Simulation summary

At the spin-polarised G0W0 from HSE06 (with r2SCAN+U's spin-orbit coupling added) level, MnCdCu3SbO6 (C2) (start: HSE06) shows a QP band gap Eg (G0W0/HSE06, with SOC) of 2.38 eV, a CBM spin splitting (G0W0+SOC, HSE06 starting point) of 0.00 eV and an energy of the lowest unoccupied d state above the CBM (G0W0 on HSE06, with SOC) of 3.78 eV. At the r²SCAN level, a (100)-oriented surface of LiAlH4 (lithium aluminum hydride) (P21212) shows a γ_surf of 0.47 J/m². According to r²SCAN, CoPd2O2 (cobalt palladium oxide) (P-3m1) has a net magnetization of 0.29 μB/atom. At the the RPA on a reaction (on r2SCAN's orbitals) level, Y2IrGe2 (yttrium iridium germanide) (C2/m) shows a RPA energy released on N2 uptake of 4.38 eV per molecule.